Simulation summary

HSE06 gives AgAuHgSiTe4 (I-4, tetragonal) (remark: doubtful: it includes the strain energy of another functional's geometry) an energy of mixing ΔE_mix (reference states: Ag2HgSiTe4 and Au2HgSiTe4, both in space group I-42m) of 1.005 meV/atom.